Computed values

r2SCAN+rVV10 gives antipolar orthorhombic Pbca Hf0.5Zr0.5O2 with a cerium cation fraction of 12.5% (coherent with the (111) plane of the polar phase at 0% biaxial strain, in its own most stable orientation, one SQS supercell (Hf14Zr14Ce4O64)) an effective CN of Ce of 6.8, an average bond distance of Ce to its bonded neighbors of 2.270 angstrom, an effective CN of Hf of 6.9, an average bond distance of Hf to its bonded neighbors of 2.143 angstrom, an effective CN of Zr of 6.8 and an average bond distance of Zr to its bonded neighbors of 2.155 angstrom.